stepped Si(001)-(2×1) with nonrebonded SB steps, H-terminated except at the reaction site, reaction SiH3CH3(g) → SiH2CH3* + H* (dissociative adsorption) at two neighbouring atoms of a step's edge (bare Si and bare Si), 4.73 nm² cell; r²SCAN+rVV10; ZPE correction to the activation barrier, relative to the adsorbed state: -0.04 eV; ZPE correction to the transition state energy, referenced to the separated reactants: -0.02 eV; ZPE(adsorbed state before reaction) − ZPE(separated reactants): 0.02 eV; zero-point vibrational energy (ZPVE) correction to the reaction energy of the product relative to the separated reactants: 0.05 eV
4H-SiC (P63mc), Na on Si's site, 4H polytype, quasi-cubic (k) Si site, neutral, 3 unpaired electrons; r2SCAN meta-GGA; smallest eigenvalue of the on-site force-constant matrix of Na: 7.0 eV/Å²; on-site force constant of Na along the intermediate principal axis: 8.4 eV/Å²; on-site force constant of Na along the stiffest direction: 8.5 eV/Å²